compound & space group & system & theory & remark & lowest zone-center optical phonon frequency (negative if imaginary) [1/cm] & lattice thermal conductivity at 300 K, averaged over x, y and z [W m⁻¹ K⁻¹] & κ$_L$ (⊥ c, 300 K) [W m⁻¹ K⁻¹] & c-axis κ$_{lat}$ at 300 K [W m⁻¹ K⁻¹] & directionally averaged lattice thermal conductivity at 300 K without isotope scattering [W m⁻¹ K⁻¹] & experimental value \\
\hline
rhombohedral KNbO3 & R3m & +1% uniaxial strain along [1-100] & PBEsol & doubtful: the cells may differ in a second way, such as a distortion that only some of them made, so their differences needn't come from the stated change & 173.4 & 8.043 & 7.834 & 8.461 & 8.085 & unstrained KNbO3 (orthorhombic, Amm2): thermal conductivity 4 W/(m K) \\